First-principles data

Compound, Case, Method, Remark, Result
[Zr(C₂O₄)(OH)₂(H₂O)₃] = [Zr(C₂O₄)(OH)₃(H₂O)]⁻ + H₂O + H⁺ in water, "ligand, in any protonation state: oxalate", DLPNO-CCSD(T)/CBS//B3LYP-D4 plus ωB97M-V/SMD solvation with no outer waters and a literature proton hydration energy, the same calculation in ωB97M-V/SMD missed its lab check; the method's mean absolute error on like measurements is 4.4 log units, pKa at 25 °C 3.4
AlN in non-crystalline form, "reaction Al-N + H2O → Al-OH + H-N of one molecule with one Al-N bond, at one 2.04 Å bond picked for a low transition state, with the attacked Al bonded to 4 N, and the leaving N to 4 Al at angles of 87°, 114° and 116° to the bond, in the product", r2SCAN+rVV10, a learned potential made the glass; other bonds change too, Bader charge of the attacked Al 2.40 e; Bader charge of the leaving N -2.00 e; Bader charge of the molecule's O -1.52 e; Bader charge of the transferred H 0.35 e